Formula & Space group & System & Functional & Remark & Formation energy [eV] \\
\hline
tetragonal Ba$_{2}$TaSnO$_{6}$ & P4/mmm, No. 123 & point defect V$_{\mathrm{Ba}}^{0}$ (site 2 of 3), vs. pure elements, 40 atoms/cell & MACE-MPA-0 (machine-learned potential) & - & 1.63 \\
monoclinic Si$_{2}$GeO$_{6}$ & C2, No. 5 & point defect Si$_{\mathrm{Ge}}^{0}$, vs. pure elements, 36 atoms/cell & PBE & doubtful & -3.62 \\
triclinic ordered In$_{0.4}$Ga$_{0.6}$Sb & P1, No. 1 & point defect V$_{\mathrm{Sb}}^{0}$ (site 2 of 5), vs. pure elements, 30 atoms/cell & r2SCAN+D3(BJ)-ATM & doubtful: it includes the strain energy of another functional's geometry & 2.26 \\
FeSi-type CoSi & - & point defect B$_{\mathrm{i}}^{0}$, supercell of 32 atoms, under cobalt-rich conditions & PBE & - & 3.10 \\
trigonal TaWMo$_{2}$N$_{4}$ & P3m1, No. 156 & point defect V$_{\mathrm{Ta}}^{0}$, vs. pure elements, 32 atoms/cell & SevenNet-l3i5 (machine-learned potential) & - & 0.83 \\
rhombohedral ordered AlP$_{0.375}$As$_{0.625}$ & R3m, No. 160 & point defect V$_{\mathrm{Al}}^{0}$ (site 3 of 8), vs. pure elements, 48 atoms/cell & PBEsol & - & 5.01 \\
CaPbB4C4 & No. 97 & neutral Ca_{i} center, 40-atom simulation cell, with respect to the elemental phases & AM05 & doubtful: it includes the strain energy of another functional's geometry & 1.17 \\
rutile SnO$_{2}$ & P4$_{2}$/mnm, No. 136 & point defect Li$_{\mathrm{i}}^{0}$, supercell of 24 atoms, under tin-rich conditions & r2SCAN & - & -0.46 \\